{"compound": "triclinic Ba4As5P7", "space_group": "P1", "method": "rev-vdW-DF2", "E_mix (ref. BaP3 and BaAs3, both P21/c) [meV atom⁻¹]": 18.06}